| compound | space group | case | method | result |
|---|---|---|---|---|
| orthorhombic Sb2S3 | - | sheared by +0.75% between the [001] and [010] axes | HSE06+D3 | mean nearest-neighbor separation 2.485 Å; smallest first-neighbour distance of antimony 2.447 Å; d_max from Sb to its first coordination shell 2.825 Å |
| Mg2Co2Ga | Immm | on the lattice of Mg2Pd2Ga | DFT-PBEsol | mean nearest-neighbor separation 2.611 Å; ⟨d_NN⟩ (Co site, 10-fold coordination) 2.739 Å |
| Fe3Ge | Pm-3m | 120° spin structure | DFT-PBEsol | mean nearest-neighbor separation 2.534 Å |
| Zr3S3Se2Te | Cm | ε_biax = -4.5% in the (001) plane, all other strains zero | r2SCAN+D3(BJ) | mean nearest-neighbor separation 2.583 Å; smallest first-neighbour distance of selenium 2.629 Å; d_max from Se to its first coordination shell 2.681 Å |
| Sr2Au2PAs | P-6m2 | +2.4% strain along the [11-20] axis, no transverse cell relaxation | DFT-r2SCAN | mean nearest-neighbor separation 2.807 Å; smallest first-neighbour distance of strontium 3.290 Å; d_max from Sr to its first coordination shell 3.387 Å |
| BaHOBr | P63mc | in the unit cell of SrHOBr | DFT-r2SCAN | mean nearest-neighbor separation 1.824 Å; ⟨d_NN⟩ (Ba site, 3-fold coordination) 2.548 Å |
| 27H-SiC | - | ε_biax = +1% in the (0001) plane, all other strains zero | DFT-HSE06 | mean nearest-neighbor separation 1.892 Å; smallest first-neighbour distance of carbon 1.889 Å; d_max from C to its first coordination shell 1.898 Å |
| MgZrHg | P4/nmm | in the unit cell of MgZrZn | DFT-r2SCAN | mean nearest-neighbor separation 2.902 Å; ⟨d_NN⟩ (Hg site, 12-fold coordination) 3.001 Å |